- the sixth transition state in the aqueous cleavage of the Si-N bond of Si(NH2)2F-NHSiH3 (a cluster model of silicon nitride) by HF2⁻ with NH4⁺, 3 further explicit waters, etchant at 1 mol/L, its parts already together, associative path; at this point: Si-N breaks: B3LYP-D4/C-PCM Si–N distance to the leaving group 2.936 Å, imag. freq. (abs. value) 85 cm-1
- *CHCHCH + *O → *CHCHC + *OH on Rh(211): harmonic transition-state theory on r²SCAN+rVV10//rev-vdW-DF2 (remark: the same calculation in rev-vdW-DF2 missed its lab check on barriers; the slab's lower magnetic state isn't used) log10 of the forward rate coefficient in s⁻¹ per surface site at 200 °C, for unit coverages of the reactants 2.1, log10 of the forward rate coefficient in s⁻¹ per surface site at 300 °C, for unit coverages of the reactants 4.0, log10 of the forward rate coefficient in s⁻¹ per surface site at 400 °C, for unit coverages of the reactants 5.3, log₁₀(k_−1/s⁻¹), reverse step, per site with θ = 1 for each reacting adsorbate, T = 300 °C -2.5
- amorphous Si3N4 with 4.3 NH2 and 4.3 NH per nm², bis(ethylcyclopentadienyl)ruthenium adsorbed on a full inhibitor layer of butylamine (bound by BuNH2 → C4H11N*; 1.7 per nm²), less one molecule per cell,, 1.16 nm² cell: transition-state theory on rev-vdW-DF2//r²SCAN+rVV10 (remark: not checked against measurements; one patch of a glass that a learned potential made; the slab has a lower form; with estimated vibrations) Arrhenius desorption activation energy of the intact molecule at 250 °C 0.82 eV, base-10 logarithm of the rate constant for desorption of the intact molecule in s⁻¹ at 150 °C 8.4, base-10 logarithm of the rate constant for desorption of the intact molecule in s⁻¹ at 250 °C 10.3, base-10 logarithm of the rate constant for desorption of the intact molecule in s⁻¹ at 350 °C 11.6
- amorphous Al2O3 between Ru(0001) electrodes, O atom (bonded to 1 Al at 1.75 Å and 3 Ru at 2.07 to 2.23 Å; 1.5 Å outside the electrode's outer plane) in a stack: PBEsol ΔSCF on r²SCAN geometries (remark: atoms' shifts narrowly missed their lab check; one small model of the interface; the stack has a lower, rebuilt form; the shift's zero is unsure by a few tenths of an eV) O 1s XPS chemical shift referenced to the average binding energy of amorphous Al2O3 sites 3 to 5.5 Å from the metal -0.65 eV, O 1s binding energy shift due to initial-state effects, relative to the mean over O atoms in the amorphous Al2O3 lying 3 to 5.5 Å from the metal 1.12 eV, final-state contribution to the O 1s core-level shift relative to the mean line in amorphous Al2O3 3 to 5.5 Å from the metal -1.77 eV
- gas-phase dissociation SnHEt3⁺ → SnEt3⁺ + H: ωB97M-V//ωB97X-D3(BJ) (remark: not checked against measurements) dissociation energy at 0 K 1.13 eV
- splitting of the SiHF-Si bond by HF at a (100)-type edge atom of a water-solvated ten-atom silicon cage with dangling bonds saturated by hydrogen, 1 M etchant, 3 more waters treated explicitly, associative channel, distinct from the lowest-lying path found: r²SCAN-D4/SMD//B3LYP-D4 (remark: this method missed its lab check) largest free energy barrier at 25 °C measured from the reactants or any preceding minimum 76.0 kJ mol⁻¹
- sinoite (disilicon dinitride oxide), sulfur substituting for oxygen, chemical potentials referenced to the elemental phases: r²SCAN with HSE06 band edges (remark: not converged with the cell's size; not checked against measurements) formation energy with the Fermi level at midgap 4.15 eV, favored charge state for the Fermi level at the gap center 0.00 e
- RuSi (Pm-3m), 0.2 at.% excess Ru: r²SCAN + dilute-defect thermodynamics (remark: this method missed its lab check on diffusion in compounds) Q_eff (E_f + Em) for diffusion via Ru vacancies at 300 °C 5.13 eV, Q_eff (E_f + Em) for diffusion via Si vacancies at 300 °C 1.95 eV, Ea = E_f + Em for diffusion mediated by Ru antisite-vacancy pairs at 300 °C, effective value 5.63 eV, effective activation energy for divacancy-mediated diffusion at 300 °C (formation + migration) 3.82 eV